First-principles data

DFT (r2SCAN) gives MgZn2SSe2(0 1 0) [Imm2, #44] (slab thickness = 10.0 Å) a theoretical band gap of 2.58 eV. DFT (PBEsol) gives Zr2SbO2 [Fmmm] (remark: doubtful: it relaxed to a cell whose proportions differ from the given one's by over 8%) a density of states within about 0.4 eV of the Fermi level of 0.306 states/eV per atom. DFT (r2SCAN) gives Cu3AuIn8 [P422, #89] a density of 8.949 g/cm³, a mean distance to the nearest neighbour of 2.768 Å, a lattice constant a of 6.699 Å, a lattice constant c of 5.401 Å, a mean distance from Au to its 10 nearest neighbours of 2.869 Å and a mean distance from Cu to its 10 nearest neighbours of 2.811 Å. DFT (PBEsol) predicts that PdAu2In [I-4m2, #119] has a density of states within about 0.4 eV of the Fermi level of 0.356 states/eV per atom. SevenNet-l3i5 (machine-learned potential) gives the Sn_In defect (site 2 of 2) in In2Ga5P7 [Cm, #8] (substituted fraction x = 1/4) a substitution energy of 0.33 eV. TPSS gives a sheet of In2S3 [Cm] (1 layer) a hole mass (harmonic mean over directions) of 0.802 m_e. r²SCAN+D3(BJ) gives a sheet of Sn3S4Se2 [C2/m, #12] (layer count 2) a mean distance to the nearest neighbour of 2.594 Å, a height between the outermost atoms of 9.332 Å and a mean spacing of the layers of 6.088 Å. DFT (PBEsol) predicts that V2Pd5(0 0 1) [C2/c, #15] (slab thickness = 7.0 Å) has a mean distance to the nearest neighbour of 2.480 Å, a distance between the film's outermost nuclei of 6.072 Å and a shortest distance between two atoms of 2.391 Å. SevenNet-0 (machine-learned potential) gives La3B2N4 [Immm, #71] a volume of 14.3 Å³/atom. HISS gives FeRh2Al3 [P4/mmm] a density of states within about 0.2 eV of the Fermi level of 0.162 states/eV per atom. mBEEF predicts that Pd2AgGa(1 1 0) [P4/mmm, #123] (slab thickness = 8.2 Å) (remark: doubtful) has a density of states within about 0.2 eV of the Fermi level of 0.306 states/eV per atom. DFT (PBEsol) predicts that the neutral O_i defect in Ti8C4N3O [R-3m, #166] (32-site supercell) has a density of states within about 0.4 eV of the Fermi level of 0.324 states/eV per atom.